Ag atom dissolved interstitially in amorphous La2O3, q = -1, EF = Eg/2 above the VBM, average of the lowest-energy sites of all cells / HSE06 on r2SCAN geometries (remark: not checked against measurements; a learned potential made the glass; the glass settled further in some cells) / solution energy referenced to the isolated Ag atom -0.53 eV
an extra Ni atom in amorphous Zr2Al2O7, charge +3, Fermi level at mid-gap, mean over cells' lowest sites / HSE06 on r2SCAN geometries (remark: not checked against measurements; a learned potential made the glass) / solution energy referenced to the isolated Ni atom -1.70 eV
Y atom dissolved interstitially in amorphous La2O3, q = +3, EF = Eg/2 above the VBM, average of the lowest-energy sites of all cells / DD-PBE0 on r2SCAN geometries (remark: not checked against measurements; a learned potential made the glass; the glass settled further in some cells) / solution energy referenced to the isolated Y atom -11.35 eV
Ni atom dissolved interstitially in amorphous Al2SiO5, q = +3, EF = Eg/2 above the VBM, average of the lowest-energy sites of all cells / HSE06 on r2SCAN geometries (remark: not checked against measurements; a learned potential made the glass) / solution energy referenced to the isolated Ni atom 0.76 eV
amorphous Ga2O3, one N2 molecule, at one cell's lowest site, centred 2.19 Å from the nearest atom of the undisturbed glass, closest contact N to O 2.51 Å / PBE0-D3(BJ) on r2SCAN+rVV10 geometries (remark: not checked against measurements; a learned potential made the glass; bonds of the glass change) / incorporation energy E_inc (free-gas reference, negative means bound) 1.08 eV
In atom dissolved interstitially in amorphous Ti47N33O20, initially placed in the largest voids and relaxed, averaged over sites / r2SCAN (remark: not checked against measurements; a learned potential made the glass; the glass settled further at some sites) / dissolution energy relative to bulk In 1.52 eV
IrAl (Pm-3m), Y on the Al site (Y_Al) / optB86b-vdW on r2SCAN geometries (remark: not checked against measurements) / dissolution energy of Y with elemental bulk Y and Al as reference states 1.35 eV
Hf dissolved interstitially in amorphous silicon nitride SiN:H with 20% H, q = +3, EF = Eg/2 above the VBM, average of the lowest-energy sites of all cells / r2SCAN+rVV10 on r2SCAN geometries (remark: not checked against measurements; the glass is a bond-switching model; the guest binds to a flaw of the glass in some cells) / dissolution energy relative to bulk Hf 2.60 eV / solution energy referenced to the isolated Hf atom -4.09 eV
TiSi (Pnma), Cr on Si's site / RPBE on r2SCAN geometries (remark: not checked against measurements) / dissolution energy of Cr with elemental bulk Cr and Si as reference states 2.31 eV
IrSi (Pnma), interstitial Al / r2SCAN (remark: not checked against measurements) / dissolution energy of Al, referenced to bulk Al 1.18 eV
Mn atom dissolved interstitially in amorphous Al2O3, charge state 0, ground-state site in each structural model, averaged over models / DD-PBE0 on r2SCAN geometries (remark: not checked against measurements; a learned potential made the glass; an electronic state is unsure; this method may prefer other sites) / solution energy referenced to the isolated Mn atom -0.07 eV
AuAl2 (Fm-3m), bound P–vacancy pair, with the vacancy on the Au site,, P coordinated by 8 Al, vacancy formation energy included, P from PH3 releasing H2, removed Au referenced to elemental Au / RPBE on rescaled r2SCAN geometries (remark: not checked against measurements) / solution energy without ZPE correction 1.36 eV / solution energy including r2SCAN zero-point energy 1.17 eV
Ta atom dissolved interstitially in amorphous ZrB2, initially placed in the largest voids and relaxed, averaged over sites / RPBE on r2SCAN geometries (remark: not checked against measurements; a learned potential made the glass) / dissolution energy relative to bulk Ta 0.39 eV
an extra Mo atom in amorphous ZrSiO4, charge +4, Fermi level at mid-gap, mean over cells' lowest sites / HSE06 on r2SCAN geometries (remark: not checked against measurements; a learned potential made the glass) / solution energy referenced to the isolated Mo atom -4.36 eV
TiSi2 (Fddd), Be on Si's site / optB86b-vdW on r2SCAN geometries (remark: not checked against measurements) / dissolution energy of Be with elemental bulk Be and Si as reference states 1.11 eV
OsAl (Pm-3m), In on Al's site, rich limits set by the pure elements or spontaneous vacancies, ignoring other compounds / PBEsol on r2SCAN geometries (remark: not checked against measurements) / solution energy of In under Os-rich conditions, relative to bulk In 1.76 eV / solution energy of In under Al-rich conditions, relative to bulk In 2.47 eV
Ru atom dissolved interstitially in amorphous Sc2O3, charge state 0, ground-state site in each structural model, averaged over models / DD-PBE0 on r2SCAN geometries (remark: not checked against measurements; a learned potential made the glass) / solution energy referenced to the isolated Ru atom -2.16 eV
Ta2AlC (P6_3/mmc), Bi on the C site (Bi_C) / r2SCAN (remark: not checked against measurements) / Bi impurity formation energy, referenced to bulk Bi and diamond 11.34 eV
a-TiSi2O6, one NO molecule, min.-energy site, 1 cell, d(center–nearest atom) = 2.92 Å in pristine glass, min. contact d(N···O) = 2.69 Å / r2SCAN+rVV10 (remark: not checked against measurements; a learned potential made the glass; the search can miss sites where the gas takes an electron or reacts) / incorporation energy E_inc (free-gas reference, negative means bound) -0.39 eV / zero-point correction to the dissolution energy 0.03 eV
CuAl2 (I4/mcm), Bi on the Cu site (Bi_Cu) / r2SCAN (remark: not checked against measurements) / dissolution energy of Bi with elemental bulk Bi and Cu as reference states 3.70 eV
MoC (P-6m2), Pd on the C site (Pd_C), Δμi ≤ 0 and vacancy E_f ≥ 0 as the only bounds on the rich limits, no limits from other compounds / PBEsol on r2SCAN geometries (remark: not checked against measurements) / solution energy of Pd under Mo-rich conditions, relative to bulk Pd 6.47 eV / solution energy of Pd under C-rich conditions, relative to bulk Pd 6.92 eV
Ni2Al3 (P-3m1), Cl trapped at a vacancy of Ni, Cl next to 4 Al, including the vacancy's formation, Cl taken from Cl2 gas, removed Ni referred to the pure element / RPBE on rescaled r2SCAN geometries (remark: not checked against measurements) / solution energy without ZPE correction 2.69 eV / solution energy including r2SCAN zero-point energy 2.71 eV
TaN (P-6m2), interstitial Cr (Cr_i) / optB86b-vdW on r2SCAN geometries (remark: not checked against measurements) / dissolution energy of Cr, referenced to bulk Cr 8.46 eV
Rh atom dissolved interstitially in amorphous Al2SiO5, charge state 0, ground-state site in each structural model, averaged over models / DD-PBE0 on r2SCAN geometries (remark: not checked against measurements; a learned potential made the glass) / solution energy referenced to the isolated Rh atom -1.60 eV
NiSi2 (Fm-3m), La on the Ni site (La_Ni), Δμi ≤ 0 and vacancy E_f ≥ 0 as the only bounds on the rich limits, no limits from other compounds / PBEsol on r2SCAN geometries (remark: not checked against measurements) / solution energy of La under Ni-rich conditions, relative to bulk La 5.49 eV / solution energy of La under Si-rich conditions, relative to bulk La 4.13 eV
an extra In atom in hydrogenated amorphous silicon carbonitride (SiCN:H) with 21% H, charge +2, Fermi level at mid-gap, mean over cells' lowest sites / r2SCAN (remark: not checked against measurements; the glass is a bond-switching model; the guest binds to a flaw of the glass in some cells; the glass settled further in some cells; charge or spin leaves the guest in some cells) / dissolution energy relative to bulk In 3.17 eV / solution energy referenced to the isolated In atom 0.78 eV
Ni3Si (Pm-3m), Cu on Si's site, rich limits set by the pure elements or spontaneous vacancies, ignoring other compounds / optB86b-vdW on r2SCAN geometries (remark: not checked against measurements) / solution energy of Cu under Ni-rich conditions, relative to bulk Cu 0.42 eV / solution energy of Cu under Si-rich conditions, relative to bulk Cu 2.23 eV
Pd2Si (P-62m), Al on the Si site (Al_Si), most favorable crystallographically distinct site / RPBE on r2SCAN geometries (remark: not checked against measurements) / dissolution energy of Al with elemental bulk Al and Si as reference states -0.47 eV
RhSi (Pnma), interstitial Re (Re_i) / PBEsol on r2SCAN geometries (remark: not checked against measurements; it pushes an atom of Rh off its site) / dissolution energy of Re, referenced to bulk Re 4.11 eV
RuSi (Pm-3m), interstitial Fe (Fe_i) / RPBE on r2SCAN geometries (remark: not checked against measurements) / dissolution energy of Fe, referenced to bulk Fe 5.45 eV
Ge atom dissolved interstitially in amorphous In2O3, q = +4, EF = Eg/2 above the VBM, average of the lowest-energy sites of all cells / DD-PBE0 on r2SCAN geometries (remark: not checked against measurements; a learned potential made the glass) / solution energy referenced to the isolated Ge atom -9.40 eV
RuAl (Pm-3m), Be on the Ru site (Be_Ru), Δμi ≤ 0 and vacancy E_f ≥ 0 as the only bounds on the rich limits, no limits from other compounds / optB86b-vdW on r2SCAN geometries (remark: not checked against measurements) / solution energy of Be under Ru-rich conditions, relative to bulk Be 0.85 eV / solution energy of Be under Al-rich conditions, relative to bulk Be -0.40 eV